{"compound": "amorphous SiO₂ surface with Si-CH₃ species at an areal density of 4.1 nm⁻²", "system": "intact adsorbed AlEt3, coverage 0.69 per nm²", "method": "r²SCAN on r²SCAN+rVV10 geometries", "remark": "one small patch, and a learned potential made the glass; at best metastable, as a reacted form is lower", "shift of the vacuum level by the adsorbate (relative to the adsorbate-free surface) [eV]": 0.63}
{"compound": "a-Si₃N₄ surface at coverages of 4.3 nm⁻² for NH₂ and 4.3 nm⁻² for NH", "system": "intact adsorbed Mo(NMe2)4, coverage 0.86 per nm²", "method": "r²SCAN on r²SCAN+rVV10 geometries", "remark": "one small patch, and a learned potential made the glass; the surface is metastable, as it has a lower form; partly dissociated, with a bond stretched by over 18%; a bond of the surface opens", "shift of the vacuum level by the adsorbate (relative to the adsorbate-free surface) [eV]": -0.58}
{"compound": "H-terminated Si(100)-(2×1) (one H per dimer atom)", "system": "adsorbed product of the step Si-H* + MoCl5 → Si-Cl* + MoHCl4, coverage 0.85 per nm²", "method": "r²SCAN on r²SCAN+rVV10 geometries", "remark": "the product may have lower forms", "shift of the vacuum level by the adsorbate (relative to the adsorbate-free surface) [eV]": 0.21}
{"compound": "hydroxylated α-Al₂O₃(0001) slab carrying 15.3 bridging OH groups per square nanometer of surface", "system": "adsorbed product of the step O-H* + AlMe2(OiPr) → O-AlMe(OiPr)* + CH4, coverage 0.73 per nm²", "method": "r²SCAN on r²SCAN+rVV10 geometries", "remark": "the product may have lower forms", "shift of the vacuum level by the adsorbate (relative to the adsorbate-free surface) [eV]": 0.51}
{"compound": "OH-terminated m-HfO₂(-111) (terminal OH: 2.3 nm⁻², bridging OH: 2.3 nm⁻²)", "system": "intact adsorbed SiH4, coverage 0.76 per nm²", "method": "r²SCAN on r²SCAN+rVV10 geometries", "shift of the vacuum level by the adsorbate (relative to the adsorbate-free surface) [eV]": 0.12}
{"compound": "hydroxylated monoclinic ZrO2(-111), with 4.5 bridging OH per nm²", "system": "intact adsorbed EtSH, coverage 0.75 per nm²", "method": "r²SCAN on r²SCAN+rVV10 geometries", "remark": "at best metastable, as a reacted form is lower", "shift of the vacuum level by the adsorbate (relative to the adsorbate-free surface) [eV]": -0.26}